DFT results

Si, Sb_Si–Cᵢ, charge 0, spin 1/2, about Cs symmetry, nucleus: Si with 1 C at 1.77 Å, 2 Si at 2.31 Å and 1 Sb at 2.67 Å, 2.74 Å from the atom with the most spin | hybrid DFT (HSE06) | spin density integrated over the atom's Voronoi cell: 0.020 electrons | site-projected net spin of s character (PAW sphere): 0.003 electrons | integrated p spin density inside the atomic PAW sphere: 0.001 electrons | d-projected spin magnetization within the atom's PAW sphere: 0.004 electrons
4H-SiC [P63mc], B on C's site next to B on C's site, 4H polytype, charge -1, spin 1/2, on the quasi-cubic site of C and the quasi-cubic site of C, about Cs symmetry, nucleus: Si with 3 C at 1.89 to 1.90 Å and 1 B at 1.92 Å, 1.92 Å from the atom with the most spin, mean of 2 alike | r2SCAN on HSE06 geometries | spin density integrated over the atom's Voronoi cell: 0.001 electrons